Calculated properties

hexagonal C2GaSnTi4 (No. 187) by r2SCAN -> maximum ρλ over the transport axes 33.7 ×10⁻¹⁶ Ω m²
orthorhombic Cu2Fe2La3Si4 (No. 71) by r2SCAN (remark: metallic, and in good metals electrons carry most of the heat) -> ratio of bulk to shear moduli (K/G) 1.71, longitudinal sound velocity 5.25 km s⁻¹, transverse elastic wave velocity v_t 3.01 km s⁻¹, mean sound velocity v_m 3.34 km s⁻¹, Debye temperature θ_D 370 K, minimal lattice thermal conductivity (k_min) 0.87 W/(m·K)
monoclinic Te5Y6Zn (No. 12) by HSE06 -> calculated E_gap with SO coupling 0.00 eV
tetragonal AlRh3 (No. 139) by r2SCAN -> interband ε_2 at 3 eV 22, interband ε_2 at 5 eV 5.6
tetragonal In8Mg5Sn (No. 82) by r2SCAN -> maximum ρλ over the transport axes 24.4 ×10⁻¹⁶ Ω m²
rhombohedral AgBr6Li2Sc (No. 146) by r2SCAN+rVV10 -> volume 24.8 Å^3/atom
orthorhombic Cu2YZn (No. 62) by r2SCAN -> density of electronic states at ε_F 0.47 per eV per atom
orthorhombic LiPr2RbS4 (No. 63) by r2SCAN+rVV10 -> energy separation between the two highest valence bands 0.00 eV
hexagonal AgGaMg (No. 189) by r2SCAN -> C11 141 GPa, C12 49.8 GPa, C13 47.7 GPa, C33 96.7 GPa, C44 25.1 GPa
tetragonal HfPd6Y (No. 123) by r2SCAN -> calculated E_gap with SO coupling 0.00 eV
triclinic F10NbP (No. 2) by r2SCAN+rVV10 -> ΔE_f -3.06 eV per atom
AmMoO6 (P21/c) by r2SCAN -> absolute value of the spin moment μ_S at the Am site (SOC included) 2.37 μ_B, total spin moment (SOC included) 1.42 μB per formula unit